First-principles data

According to PBEsol, a neutral boron antisite on the arsenic site (B_{As}) (site 3 of 4) in GaB5As6 (space group #25) (24-atom cell, μ_i = μ_i(pure element)) (remark: doubtful) has a defect formation energy of 2.4 eV.

According to PBEsol, a neutral missing oxygen atom (v_{O}) (site 2 of 3) in Pb2TeO5 (space group #15) (32-atom cell, μ_i = μ_i(pure element)) (remark: doubtful) has a defect formation energy of 2.0 eV.

According to MACE-MPA-0 (machine-learned potential), the neutral vacancy (v_{Ag}) in 2H-Ag (36-atom cell, μ_i = μ_i(pure element)) has a defect formation energy of 0.8 eV. When Ag (Fm-3m) is measured, the vacancy formation energy is 1.1 eV (monovacancy).

At the LDA level, a neutral missing niobium atom (v_{Nb}) in WNbO4 (space group #187) (24-atom cell, μ_i = μ_i(pure element)) (remark: doubtful: it includes the strain energy of another functional's geometry) shows a defect formation energy of 3.8 eV.